formula	symmetry	method	remark	highest optical phonon frequency at Γ [cm^-1]
CsKCd2SPo2	#8	PBEsol	without LO-TO splitting	311